First-principles data

UCs₂Br₂Cl₄ (I4/mmm) was studied in r2SCAN+U, where its U–Cl nearest-neighbor distance equals 2.62 Å, its U–Br nearest-neighbor distance equals 2.82 Å and its Cs–Br nearest-neighbor distance equals 3.84 Å. Fe₁₇Dy₂N₃ (R3̄m) was studied in r²SCAN, where its Fe–N nearest-neighbor distance equals 1.88 Å, its first-neighbor distance r(Fe–Fe) equals 2.42 Å and its Dy–N nearest-neighbor distance equals 2.51 Å. Within r²SCAN, RhHoGe (Pnma) is found to have a Rh–Ge nearest-neighbor distance of 2.53 Å and a Ho–Rh nearest-neighbor distance of 2.98 Å. AuPdZr₄ (P4/mmm) was studied in r²SCAN, where its Zr–Pd nearest-neighbor distance equals 2.90 Å and its Zr–Au nearest-neighbor distance equals 2.99 Å. Pd4PtIn (Cmmm) was studied in r²SCAN, where its first-neighbor distance r(Pd–Pd) equals 2.75 Å, its Pd–In nearest-neighbor distance equals 2.78 Å and its Pd–Pt nearest-neighbor distance equals 2.79 Å. Within r²SCAN, Np₂NaCs₃O₉ (P3̄m1) is found to have a Np–O nearest-neighbor distance of 1.93 Å, a Na–O nearest-neighbor distance of 2.59 Å and a Cs–O nearest-neighbor distance of 3.08 Å. Ni₂AgI₆ (P3̄1m) was studied in r2SCAN+U+rVV10, where its Ni–I nearest-neighbor distance equals 2.76 Å and its Ag–I nearest-neighbor distance equals 2.91 Å. Within r²SCAN, Al₈V₅ (Fmm2) is found to have a V–Al nearest-neighbor distance of 2.61 Å. PtTi₂Ge₂ (C2/m) was studied in r²SCAN, where its Pt–Ge nearest-neighbor distance equals 2.42 Å and its Ti–Ge nearest-neighbor distance equals 2.62 Å. Pu₂TlLiTe₄ (Cm) was studied in r2SCAN+rVV10, where its Li–Te nearest-neighbor distance equals 2.68 Å, its Pu–Te nearest-neighbor distance equals 3.10 Å and its Tl–Te nearest-neighbor distance equals 3.40 Å. Within r²SCAN, Ca2Mn2P2N (C2/m) is found to have a Mn–N nearest-neighbor distance of 1.87 Å, a Mn–P nearest-neighbor distance of 2.34 Å and a Ca–N nearest-neighbor distance of 2.55 Å. Within r²SCAN, HoB₆O₁₂H₃ (R3c) is found to have a H–O nearest-neighbor distance of 0.98 Å, a B–O nearest-neighbor distance of 1.36 Å and a Ho–O nearest-neighbor distance of 2.32 Å. VRbBr₃ (P3̄c1) was studied in r2SCAN+U+rVV10, where its V–Br nearest-neighbor distance equals 2.63 Å and its Rb–Br nearest-neighbor distance equals 3.61 Å. Within r2SCAN+U, FeMn₇Ca₅Sr₃O₂₄ (Cm) is found to have a Mn–O nearest-neighbor distance of 1.87 Å, a Fe–O nearest-neighbor distance of 1.88 Å, a Ca–O nearest-neighbor distance of 2.34 Å and a Sr–O nearest-neighbor distance of 2.53 Å. C22H28I4N4O2PtS2 (P-1) was studied in r2SCAN+rVV10, where its Pt–S nearest-neighbor distance equals 2.31 Å, its Pt–I nearest-neighbor distance equals 2.61 Å and its first-neighbor distance r(I–I) equals 2.82 Å. Within r²SCAN, PdFe₃ (P4/mmm) is found to have a first-neighbor distance r(Fe–Fe) of 2.48 Å and a Fe–Pd nearest-neighbor distance of 2.63 Å.